{"compound": "Ba3Pt4Sn4", "space_group": "I-43m", "method": "HISS", "νH": 0.438}
{"compound": "CsCl-type TiCo", "method": "DFT-PBEsol", "density of electronic states g(E) within roughly 0.4 eV on either side of the Fermi level [states/eV per atom]": 1.130, "spin polarization ratio near the Fermi energy [%]": 13.29, "maximum site-projected spin moment [Bohr magnetons]": 0.785}
{"compound": "MnBiO4", "space_group": "I41/amd", "system": "(110) surface, 5.1 Å film", "method": "PBEsol+SOC", "remark": "doubtful: it includes the strain energy of another functional's geometry", "γ_surf [J/m2]": 0.41}
{"compound": "InGa6As6Sb", "space_group": "Cm", "system": "tin on the gallium site (site 5 of 6), 1-in-18 replacement", "method": "DFT (LDA)", "calculated HOMO-LUMO gap [eV]": 0.000}